First-principles data

At the LAK level, CoNi₄Si₁₀ (I4/m) (+2% biaxial strain in the (001) plane, other dimensions held) shows a computed band gap of 0.00 eV.

According to rVV10, WO2 (P63/mmc) has a computed band gap of 0.99 eV.

At the LDA level, shandite (Ni₃Pb₂S₂) (+3% biaxial strain in the (0001) plane) shows a computed band gap of 0.00 eV.

At the revPBE level, a 2D form of HfSnSiGeTe₈ (remark: doubtful: so small a gap may close between the k-points) shows a computed band gap of 0.05 eV.

At the HSE06 level, GaVS₄ (Cmcm) (+1.6% biaxial strain in the (001) plane) shows a computed band gap of 1.36 eV.

According to PBE+D3(BJ), ordered TiSe₁.₅Te₀.₅ (P3̄m1) has a computed band gap of 0.00 eV.

At the HSE06@PBE level, SrSnO3 (R-3) (-3% uniaxial strain along [0001], other dimensions held) shows a computed band gap of 4.55 eV. As measured, unstrained SrSnO3 (perovskite, Pnma) has an optical gap of 4.06 eV.

According to optB88-vdW, Fe₃CoMnNi (P4mm) (+1.2% shear strain between [001] and [110]) (remark: doubtful) has a computed band gap of 0.00 eV.